- monoclinic CaMgNbO4F [C2/c, monoclinic]: r²SCAN r2SCAN band gap without spin-orbit coupling 5.36 eV